According to DFT (r2SCAN), Zr6Mn2Au (Immm) has a magnetic moment of 0.2 μB per atom.

According to DFT (r2SCAN), K3Pa2NpN6 (C2/m) has a magnetic moment of 0.0 μB per atom.

At the DFT (r2SCAN) level, MnNi9Si2 (P4/mmm) shows a magnetic moment of 0.6 μB per atom.

According to r2SCAN+U, KLi6UO6 (R-3m) has a magnetic moment of 0.1 μB per atom.

At the DFT (r2SCAN) level, Nb2CoSi2 (C2/m) shows a magnetic moment of 0.0 μB per atom.

According to DFT (r2SCAN), Sc6Ru5Al7 (P6_3/mcm) has a magnetic moment of 0.0 μB per atom.

According to DFT (r2SCAN), MnRu4Ga3 (I4/mmm) has a magnetic moment of 0.0 μB per atom.

At the r2SCAN+U level, LiCa3FeO6 (R-3c) shows a magnetic moment of 0.0 μB per atom.

At the DFT (r2SCAN) level, Rb2K4Au2O (I4/mmm) shows a magnetic moment of 0.1 μB per atom.

According to r2SCAN+rVV10, BaCeAuTeSe2 (Cmcm) has a magnetic moment of 0.2 μB per atom.

At the r2SCAN+U level, CaWF6 (R-3) shows a magnetic moment of 0.2 μB per atom.

At the r2SCAN+rVV10 level, CH3CoNa3O7P2 (P21/m) shows a magnetic moment of 0.0 μB per atom.

At the DFT (r2SCAN) level, Zr2Ni6Rh (C2/m) shows a magnetic moment of 0.1 μB per atom.

According to DFT (r2SCAN), Ti3Pd6Sn (P-1) has a magnetic moment of 0.0 μB per atom.

According to DFT (r2SCAN), ZrTi6Sn6 (P6/mmm) has a magnetic moment of 0.0 μB per atom.

At the r2SCAN+U level, K3ThU2O9 (P3m1) shows a magnetic moment of 0.1 μB per atom.

At the DFT (r2SCAN) level, MgMnAu2 (Fm-3m) shows a magnetic moment of 1.1 μB per atom.

At the DFT (r2SCAN) level, NaCaCrH6 (F-43m) shows a magnetic moment of 0.0 μB per atom.

At the DFT (r2SCAN) level, Zr2FeGe2 (C2/m) shows a magnetic moment of 0.0 μB per atom.

At the DFT (r2SCAN) level, Ti4Mn3Ru (Pmmm) shows a magnetic moment of 0.3 μB per atom.

At the r2SCAN+U+rVV10 level, Cs2FeCl4 (I4/mmm) shows a magnetic moment of 0.0 μB per atom.

According to r2SCAN+rVV10, Rb2CdUSe4 (P2/m) has a magnetic moment of 0.0 μB per atom.

According to DFT (r2SCAN), Nb2V3Mn (R-3m) has a magnetic moment of 0.0 μB per atom.

At the DFT (r2SCAN) level, Ba4Ni (Fdd2) shows a magnetic moment of 0.0 μB per atom.

According to DFT (r2SCAN), Zr8Co2IrCu (C222) has a magnetic moment of 0.0 μB per atom.

According to DFT (r2SCAN), MnCu5Ge2 (P4/mmm) has a magnetic moment of 0.0 μB per atom.

According to DFT (r2SCAN), Ba2Cu(PO4)2 (C2/m) has a magnetic moment of 0.0 μB per atom.

According to DFT (r2SCAN), Ba2Y2CuPtO8 (Pnma) has a magnetic moment of 0.0 μB per atom.

At the DFT (r2SCAN) level, Y12Al7As (I4/mcm) shows a magnetic moment of 0.1 μB per atom.

At the r2SCAN+rVV10 level, Tl3GdS3 (P2_1/m) shows a magnetic moment of 0.0 μB per atom.

According to r2SCAN+rVV10, MnC6H2O4N2·2H2O (P-1) has a magnetic moment of 0.0 μB per atom.

At the DFT (r2SCAN) level, MnCo4Ni4 (I4/mmm) shows a magnetic moment of 1.5 μB per atom.